First-principles data

Task: estimate the ωB97M-V//ωB97X-D3(BJ) result for the gas-phase dissociative electron attachment e⁻ + NbMe3 → NbMe2⁻ + CH3 (remark: not checked against measurements; a ground state's spin is unsure).
Answer: thermodynamic energy threshold E_thr at 0 K 2.21 eV

Q: What does ωB97M-V without VV10//ωB97X-D3(BJ) give for gaseous SbI3 (name: antimony triiodide)?
A: The magnitude of the dipole moment is 1.43 D.

Q: What does CCSD(T)//ωB97X-D3(BJ) give for gas-phase negative ion formation via e⁻ + PFCl → PCl + F⁻ (remark: not checked against measurements)?
A: The thermodynamic energy threshold E_thr at 0 K is 1.44 eV.

Q: What does r2SCAN ΔSCF give for an In atom (neighbours O at 2.10, 2.10, 2.21 and 2.21 Å; H at 1.85 Å; nearest metal Ga at 3.18 Å; 1.85 Å from the defect) at an O vacancy holding one H (charge +1; as H on metal; the missing O was bonded to 3 Ga; nearest metals Ga at 1.6 Å, Ga at 2.1 Å, Ga at 2.7 Å, Ga at 2.8 Å and In at 3.3 Å) in amorphous InGaZnO4 quenched at 3 K/ps (remark: not checked against measurements; a learned potential made the glass; includes a lasting rearrangement of the glass; without the cell's charged background, about 0.2 eV higher per unit of positive charge)?
A: The In 3d core-level binding energy shift relative to the In average in the defect-free film is -0.14 eV.